First-principles data

| compound | symmetry | case | theory | remark | result |
|---|---|---|---|---|---|
| ZrHfGe2O8 | C2/m | - | revTPSS | - | hole effective mass (harmonic mean over directions) 1.640 mₑ |
| C2H7N3O2 | P-1 | external pressure of 4 GPa | rVV10 | doubtful | hole effective mass (harmonic mean over directions) 2.755 mₑ |
| MoW2Se4Te2 | P3m1 | ε_biax = +1.5% in the (0001) plane | TASK | - | hole effective mass (harmonic mean over directions) 1.119 mₑ |
| Ag2UF8 | I4/mmm | - | PBEsol | - | hole effective mass (harmonic mean over directions) 5.128 mₑ; polycrystalline shear modulus in the Voigt-Reuss-Hill approximation 5.40 GPa; modulus of elasticity (Hill average) 15.37 GPa; stiffness matrix element C11 36.99 GPa; stiffness matrix element C12 20.90 GPa |
| MnGeO4 | C2/m | - | MS0 | doubtful | hole effective mass (harmonic mean over directions) 2.086 mₑ |
| AuCs5O2Te | P4/mmm | uniaxial strain ∥ [001]: +1.5%, transverse dimensions constant | SCAN+rVV10 | doubtful | hole effective mass (harmonic mean over directions) 1.980 mₑ |
| HfMnCu2S4 | I-42m | (010) in-plane biaxial strain of +2%, no out-of-plane cell relaxation | r2SCAN | - | hole effective mass (harmonic mean over directions) 1.466 mₑ; largest local spin magnetic moment μ_spin 4.339 μ_B; energy relative to the unstrained structure 8.069 meV per atom; mean in-plane stress σ_∥ (positive = tensile) 3.079 GPa |
| C9H3Cl2NO2S | C2/c | external pressure of 3 GPa | r²SCAN+D3(BJ) | doubtful | hole effective mass (harmonic mean over directions) 3.716 mₑ |
| n = 2 Ruddlesden–Popper Ti2Sr3O7 | - | - | LDA | - | hole effective mass (harmonic mean over directions) 1.341 mₑ |
| AlIn3P3As | P3m1 | - | r2SCAN | - | hole effective mass (harmonic mean over directions) 0.220 mₑ |
| Ca3SeTe2 | P-3m1 | - | MVS | - | hole effective mass (harmonic mean over directions) 0.412 mₑ |
| Ga2In2SSe3 | Pm | ε_biax = -3.6% in the (001) plane | vdW-DF-C09 | - | hole effective mass (harmonic mean over directions) 0.369 mₑ |
| Cu3Li3P2S8 | P1 | - | r2SCAN | doubtful | hole effective mass (harmonic mean over directions) 0.877 mₑ |
| Ga2TlAg3S6 | I-4 | - | r2SCAN | - | hole effective mass (harmonic mean over directions) 0.408 mₑ; polycrystalline shear modulus in the Voigt-Reuss-Hill approximation 17.35 GPa; modulus of elasticity (Hill average) 47.63 GPa; stiffness matrix element C11 79.01 GPa; stiffness matrix element C12 55.70 GPa |
| Ca5B3O9F | Cm | strained +4.5% in shear between [100] and [010] | PBEsol | doubtful | hole effective mass (harmonic mean over directions) 3.039 mₑ |
| C5H7Br2N5 | Pnma | at the lattice parameters of C5H7Cl2N5 | rVV10 | - | hole effective mass (harmonic mean over directions) 1.717 mₑ |
| C4H6N6O3 | C2/c | ε_biax = +2.4% in the (001) plane | r²SCAN+D3(BJ) | doubtful | hole effective mass (harmonic mean over directions) 4.845 mₑ |
| AlScGe2O7 | C2 | - | r2SCAN | - | hole effective mass (harmonic mean over directions) 3.449 mₑ; polycrystalline shear modulus in the Voigt-Reuss-Hill approximation 34.60 GPa; modulus of elasticity (Hill average) 96.98 GPa; ν_H 0.401; longitudinal wave speed c_L in a polycrystal 6.919 km/s |
| RbF | Fm-3m | on the lattice of CsF | LDA (VWN) | doubtful | hole effective mass (harmonic mean over directions) 3.086 mₑ |
| BaZrTi2O7 | C2 | - | r2SCAN | doubtful | hole effective mass (harmonic mean over directions) 2.983 mₑ |
| Cu2SiSe3 | Cc | ε_biax = -0.8% in the (010) plane | r2SCAN | - | hole effective mass (harmonic mean over directions) 0.293 mₑ; energy relative to the unstrained structure 1.180 meV per atom; mean in-plane stress σ_∥ (positive = tensile) -1.062 GPa |
| C4H6N2S2Sn | Pmmn | external pressure of 3 GPa | r²SCAN+rVV10+SOC | doubtful | hole effective mass (harmonic mean over directions) 2.357 mₑ |
| Ca2Sr2Sb2S | I4/mmm | - | MS1 | - | hole effective mass (harmonic mean over directions) 0.401 mₑ |
| SnH3BrClF | Pnma | - | rVV10 | - | hole effective mass (harmonic mean over directions) 3.040 mₑ; polycrystalline shear modulus in the Voigt-Reuss-Hill approximation 3.13 GPa; modulus of elasticity (Hill average) 7.95 GPa; ν_H 0.270 |
| AlIrTiSr | F-43m | - | PBEsol | doubtful: the gap is so narrow that the bands may be inverted | hole effective mass (harmonic mean over directions) 0.439 mₑ |
| SnKCsF6 | P312 | - | PBEsol | doubtful | hole effective mass (harmonic mean over directions) 3.809 mₑ |
| tetragonal perovskite strontium zirconate | - | external pressure of 3 GPa | GLLB-SC | doubtful | hole effective mass (harmonic mean over directions) 3.315 mₑ |
| GaCd2AgS4 | Pmn2_1 | -2.4% strain applied along the [001] axis | PBEsol+D3(BJ) | - | hole effective mass (harmonic mean over directions) 0.424 mₑ |
| high-pressure orthorhombic iron tetraphosphide | - | - | BLYP | doubtful | hole effective mass (harmonic mean over directions) 0.783 mₑ |
| C12H8O4S4 | C222_1 | (001) in-plane biaxial strain of +2.4%, no out-of-plane cell relaxation | rVV10 | doubtful | hole effective mass (harmonic mean over directions) 9.108 mₑ |
| BiSr2PO6 | Cmc2_1 | - | HSE06 | doubtful | hole effective mass (harmonic mean over directions) 5.085 mₑ |
| CaNa2SiSe4 | I-42m | - | WC | - | hole effective mass (harmonic mean over directions) 0.848 mₑ |